Calculated properties

gaseous GaF3(NHMe2), name: (dimethylamine)trifluorogallium | binary-encounter-Bethe (BEB) theory on G0W0 levels//ωB97X-D3(BJ) (remark: not checked against measurements) | total ionization cross section at an incident electron energy of 200 eV: 12.4 Å² | total ionization cross section at an incident electron energy of 500 eV: 8.03 Å² | total ionization cross section at an incident electron energy of 1000 eV: 5.11 Å²
gaseous BrF2, name: bromine difluoride | binary-encounter-Bethe (BEB) theory on G0W0 levels//ωB97X-D3(BJ) (remark: not checked against measurements) | total ionization cross section at an incident electron energy of 200 eV: 5.33 Å² | total ionization cross section at an incident electron energy of 500 eV: 3.38 Å² | total ionization cross section at an incident electron energy of 1000 eV: 2.11 Å²